When Ga5AlN2P4 (P3m1) is calculated with PET-OMat-S (machine-learned potential), the bulk modulus is 88 GPa.
When Ti2Rh4SiGe (Cmmm) is calculated with HSE06, the bulk modulus is 240 GPa.
We ran PET-OMAD-S (machine-learned potential) on Zr2Nb2VN5 (P3m1) and found that its bulk modulus is 273 GPa.
When In4RhCu (I422) is calculated with PBEsol, the bulk modulus is 94 GPa.
We ran PBEsol on Ga3AlP2Bi2 (P3m1) and found that its bulk modulus is 56 GPa.
When TiMoSb (I4mm) is calculated with MACE-MPA-0 (machine-learned potential), the bulk modulus is 147 GPa.
When Ga3B2As4Sb (Imm2) is calculated with PET-OMat-S (machine-learned potential), the bulk modulus is 75 GPa.
We ran PBEsol on GaAl2BN4 (Pm) and found that its bulk modulus is 222 GPa.